1. La3Y3Zn3Al2Ga (Imm2, orthorhombic): AM05 density of states N(E) averaged over approximately EF ± 0.4 eV 0.785 states/eV per atom